Simulation summary

Within r2SCAN, Pd3Si in R-3c, #167 is found to have a density of 10.03 g/cm³, an energy above competing phases of 100 meV/atom, a cohesive energy of 4.75 eV/atom and a states at Fermi level of 0.11 per eV per atom. When Pd3Si (cementite (D011), Pnma) is measured, the density is 10.12 g/cm³ (calculated from X-ray cell).